DFT results

the gas-phase reaction Al(Me-amd)(CH3)2 → Al(CH3)3 + CH3NCNCH3, Me-amd: N,N'-dimethylacetamidinate
functional: PBE0-D3(BJ)
remark: a bond opens before this saddle, over an unknown barrier
ν‡ (magnitude of the imaginary frequency): 394 cm⁻¹
d(C–C) at the saddle point for the bond being cleaved: 2.177 Å
stretched Al-N bond length in the TS geometry (bond breaking): 1.901 Å
TS Al···C distance (bond formation): 2.096 Å

gaseous GaH2(OSiMe3), name: dihydrido(trimethylsiloxo)gallium
functional: ωB97M-V//ωB97X-D3(BJ)
proportion of C 2p character in the vertically ionised molecular orbital: 44 %
proportion of O 2p character in the vertically ionised molecular orbital: 32 %
proportion of H 1s character in the vertically ionised molecular orbital: 12 %
proportion of Si 3p character in the vertically ionised molecular orbital: 6 %
root-mean-square radius of the orbital emptied on vertical ionisation: 2.1 Å

otherwise H-covered Si0.5Ge0.5(001)-2×1, reaction Ge2H6(g) → GeH3* + GeH3* (dissociative adsorption) at the two atoms of one dimer (bare Si and bare Si), 2.46 nm² cell
functional: HSE06-D3(BJ)//r2SCAN+rVV10
remark: not checked against measurements; one random arrangement of the alloy
adsorption energy prior to reaction, negative for binding: -0.70 eV
E(product) − E(separated reactants): -2.83 eV

gaseous Hf(MeCp)2Me, name: methylbis(methylcyclopentadienyl)hafnium
functional: binary-encounter-Bethe (BEB) theory on Hartree-Fock orbitals with an ωB97M-V threshold
remark: not checked against measurements; Hartree-Fock's electronic state may differ from DFT's
Maxwellian electron-impact ionization rate coefficient at T_e = 2 eV: 2.8e-15 m³/s
Maxwellian electron-impact ionization rate coefficient at T_e = 3 eV: 1.3e-14 m³/s
Maxwellian electron-impact ionization rate coefficient at T_e = 5 eV: 6.2e-14 m³/s
Maxwellian electron-impact ionization rate coefficient at T_e = 10 eV: 2.7e-13 m³/s

zincite (zinc(II) oxide), N at an interstitial site (Nᵢ), charge +2, spin 1/2, about Cs symmetry, nucleus: O with 1 N at 1.36 Å and 1 Zn at 2.04 Å, 1.36 Å from the atom with the most spin
functional: DD-PBE0 on HSE06 geometries
remark: this charge is never the stable one
isotropic hyperfine parameter a for ¹⁷O: -16.4 MHz
¹⁷O axial hyperfine parameter b with A∥ = a + 2b: -25.3 MHz
¹⁷O quadrupole coupling constant: -11.4 MHz
∫(ρ↑ − ρ↓) dV over the atom's Voronoi cell: 0.132 electrons

bare RuAl (110) substrate, surface Ru atom (bonded to 6 Al and 4 Ru, and to O of the adsorbate; level with the adsorbate-free surface's top heavy atom) beside reacted NO (split into N (on Al and Ru) and O (on Al and Ru)), at a coverage of 1.00/nm²
functional: r2SCAN ΔSCF on r2SCAN+rVV10 geometries
remark: its lab check passed, but had no case like this; its calibration, in a metal, may not carry over; other products may be lower
Ru 3d5/2 core-electron binding energy (CEBE) from E_F on a scale anchored to one measured line: 278.68 eV

(0001)-oriented wurtzite-type AlN between Zr(0001) electrodes at zero bias, 8 cation planes thick, hcp Zr strained to fit the film, single domain
functional: r2SCAN+rVV10
remark: not checked against measurements; an electrode reconstructed; an interface reacted
out-of-plane electric field E_z inside the film (negative if antiparallel to P): 3.0 MV/cm

vacancy-compensated HfO₂:Al (space group Pca21, 12.5 at.% Al on a cation basis, 3.12% of O sites empty, dopants filling neighboring cation planes ⊥ c in turn), σ = 0, Hf₂₈Al₄O₆₂ supercell
functional: LDA
remark: not checked against measurements
calculated band gap (counting any defect levels): 3.94 eV

bixbyite In2O3 (space group Ia-3), Ga on In's site next to a vacancy of In, charge 0, spin 1/2, on the In site with 6 O at a mean 2.19 Å and the In site with 6 O at a mean 2.19 Å, about C1 symmetry, nucleus: O with 4 In at 2.17 to 2.23 Å, 3.6 Å from the atom with the most spin
functional: HSE06
isotropic hyperfine parameter a for ¹⁷O: -5.13 MHz
¹⁷O axial hyperfine parameter b with A∥ = a + 2b: -3.33 MHz
¹⁷O quadrupole coupling constant: -1.11 MHz
electric field gradient asymmetry parameter: 0.63
∫(ρ↑ − ρ↓) dV over the atom's Voronoi cell: 0.017 electrons
l = 0 projected spin population in the atom's PAW sphere: 0.001 electrons

zircon-type hafnium orthosilicate, vacancy–H defect pair (V_{Hf}–Hᵢ), most stable geometry for each charge state
functional: r2SCAN
remark: not checked against measurements
trap level E_t − E_v (-/3-): 0.98 eV
∂(ε(-1/-3) − E_VBM)/∂P: 15 meV/GPa
rate of change with pressure of E_C − E_T for the (-1/-3) level: 9 meV/GPa

bare a-InGaZnO₄ surface, C atom (in CH3; bonded to 3 H, and to Ga of the surface) of the adsorbed product of the step AlMe2* → AlMe* + Me* (earlier: AlMe3 monomer dissociates at its bond to Me), at a coverage of 0.86/nm²
functional: HSE06 ΔSCF on r2SCAN+rVV10 geometries
remark: not checked against measurements; one small patch, and a learned potential made the glass; the product may have lower forms
C 1s binding energy shift relative to C bonded to 3 H and Al in gas-phase trimethylaluminum: 0.19 eV

Co-doped tetragonal (P42/nmc) HfO₂ with Co on 3.12% of cation sites and compensating vacancies on 1.56% of O sites, cell and ions relaxed to zero stress, single Hf₃₁CoO₆₃ SQS cell
functional: r2SCAN+rVV10
CN_eff(Co): 4.2
average length of bonds to Co: 2.043 Å
CN_eff(Hf): 6.6
average length of bonds to Hf: 2.132 Å
CN_eff(O): 3.3
average length of bonds to O: 2.131 Å

Sc/F co-substituted rutile TiO₂ (1 Ti-site Sc and 1 O-site F per 8 f.u.), energetically preferred among the configurations studied, no residual stress, space group No. 44 (Imm2), a ≤ b (ideal rutile host axes), monodomain at 0 K with strain held fixed
functional: r2SCAN+rVV10 with PBEsol's Born charges and ε∞
remark: this method missed its lab check; undoped rutile TiO2 comes out much too soft
avg. static dielectric constant κ: 100
ε_a(0): 105
b-axis static dielectric constant: 105
static dielectric tensor component ε_cc: 89.9

Ga-doped wurtzite AlN with Ga on 33.3% of cation sites, zero stress, single Al₃₂Ga₁₆N₄₈ SQS, homogeneous polarization switching via the nonpolar h-BN-like phase
functional: LDA
remark: not checked against measurements
polarisation switching barrier: 322.1 meV per formula unit
ΔE between final and initial polarization states, E_final − E_initial, with dopants kept on their original sites: 0.0 meV per formula unit

gaseous Ni(MeCp)F, name: fluoro(methylcyclopentadienyl)nickel
functional: ωB97M-V without VV10//ωB97X-D3(BJ)
μ: 3.82 D

a free-standing (111) film of 8 cation layers cut from polar orthorhombic (Pca21) ZrO2, polar axis c, with 4 H2O taken up on each face per 46 Å² cell
functional: r2SCAN+rVV10
remark: not checked against measurements; includes the effect of the field from its faces' net charge
half the slab's total excess 2D stress along the 7.17 Å lattice vector (tensile positive): -2.35 N/m
excess stress per surface transverse to the 7.17 Å cell edge (positive values tensile): -0.55 N/m
absolute in-plane excess shear stress per surface parallel to the 7.17 Å cell edge: 0.47 N/m

orthorhombic Sc₆Pb₅ (space group Ibam, No. 72), r2SCAN-relaxed structure, c < a < b
functional: PBEsol + Boltzmann transport with a constant mean free path
remark: the same calculation in r2SCAN missed its lab check; a component's sign depends on the scattering that is assumed
initial slope dρ_H/dB of the ordinary Hall resistivity for B ∥ a at 295 K (negative if electron-like): 8.14 ×10⁻¹⁰ m³/C
ordinary R_H (B ∥ b, B → 0, 295 K): 16.1 ×10⁻¹⁰ m³/C
normal Hall coefficient at 295 K in a weak magnetic field parallel to c (negative for n-type conduction): 2.99 ×10⁻¹⁰ m³/C
295 K ordinary Hall coeff. (low field, avg. over directions, − for electrons, + for holes): 9.06 ×10⁻¹⁰ m³/C

RhSi (space group Pnma), off-center O on Rh's site
functional: r2SCAN
Ω_rel (supercell size: 192 sites): 0.2 Å3
d_min(defect–Si): 1.73 Å
displacement of the O defect atom from its site center: 1.20 Å
net atomic charge of the O defect atom from Bader analysis: -1.79 e

bare NiAl (110) substrate, Sn atom (bonded to 4 N, and to Ni of the surface) of intact adsorbed Sn(NMe2)4, at a coverage of 1.08/nm²
functional: r2SCAN ΔSCF on r2SCAN+rVV10 geometries
remark: its lab check passed, but had no case like this; partly dissociated, with a bond stretched by over 18%; its calibration, in a metal, may not carry over
Sn 3d5/2 core-electron binding energy (CEBE) from E_F on a scale anchored to one measured line: 485.86 eV

SiCl₄/Ge(100) adsorption system, bare p(2×2) substrate with buckled dimers, intact molecule, surface coverage 0.78 nm^-2
functional: RPA+rSE@PBEsol//r2SCAN+rVV10
remark: not checked against measurements; at best metastable, as a reacted form is lower in r2SCAN+rVV10
E_ads (negative for stable adsorption): -0.42 eV

(101) surface of α-cristobalite SiO₂ with a single-silanol density of 4.9 nm⁻², surface O atom (bonded to Si, and to Hf of the adsorbate; 0.4 Å below the adsorbate-free surface's top heavy atom) beside the adsorbed product of the step O-Hf(C5H5)(NMe2)2* + O3 → O-Hf(NMe2)2(C5H5O3)* (earlier: HfCp(NMe2)3 binds at O-H and loses NMe2 as HNMe2), at a coverage of 0.61/nm²
functional: PBEsol ΔSCF on r2SCAN+rVV10 geometries
remark: its lab check passed, but had no case like this; the product may have lower forms
O 1s XPS peak position on a binding-energy scale zeroed at the adsorbate-free surface's vacuum level and calibrated with one measured line: 536.77 eV
binding energy offset of the oxygen 1s photoemission peak from the substrate's own peak: -1.17 eV

regular N atom near the interface of nitrided SiO2 on the polar faces of 4H-SiC, 1.1 Å into the amorphous SiO2 from interface 1, the Si face, (0001), of 4H-SiC against nitrided SiO2, total charge +1, reaction: H in a bond of the channel → H on the interface's N
functional: HISS + transition-state theory with a kT/h prefactor
remark: one path at one site in one model; the products have a lower arrangement; not checked against measurements
log10 of the ZPE-corrected reverse rate constant in s⁻¹ at 125 °C: -2.6
log10 of the ZPE-corrected reverse rate constant in s⁻¹ at 400 °C: 4.0

the reaction Ru(cymene)(chd)* → Ru(cyclo[C(C(CH3)2)CHCHC(CH3)CHCH])(chd)* + H* on Ru(10-11), chd: 1,3-cyclohexadiene, cymene: p-cymene
functional: harmonic transition-state theory on r2SCAN+rVV10//rev-vdW-DF2
remark: the same calculation in rev-vdW-DF2 missed its lab check on barriers
log10 of the rate constant of the forward reaction in s⁻¹ at 200 °C: 11.3
log10 of the rate constant of the forward reaction in s⁻¹ at 300 °C: 11.6
log10 of the rate constant of the forward reaction in s⁻¹ at 400 °C: 11.8
log10(k_rev/s⁻¹) at 300 °C, per site at unit coverages: -19.4
log₁₀ of the surface reaction probability per collision from the gas phase at 300 °C: 0.0

cubic trinickel silicide (space group Pm3̄m, No. 221), C diffusing interstitially
functional: r2SCAN + harmonic transition-state theory
remark: not checked against measurements
log10 of the diffusion coefficient in m²/s at 100 °C: -33.6
log10 of the diffusion coefficient in m²/s at 400 °C: -20.8
log10 of the diffusion coefficient in m²/s at 800 °C: -14.8
diffusion activation energy Q (from the slope of the Arrhenius plot at 400 °C): 2.13 eV
log₁₀ of the diffusivity prefactor in m²/s at 400 °C: -4.8